First-principles data

- ordered In0.5Al0.5S0.5Te0.5 (Pm, no. 6), (001) plane strained biaxially by +1%, remaining dimensions unchanged: r2SCAN0 computed smallest direct gap 2.775 eV
- AgCu2PS4 (Pmn21): evGW@r2SCAN computed smallest direct gap 2.307 eV
- CsPbBr3 (I4/mcm): LDA computed smallest direct gap 1.643 eV
- Cs4H2ClBr (P2/m, no. 10), at 6 GPa: MN15 computed smallest direct gap 4.752 eV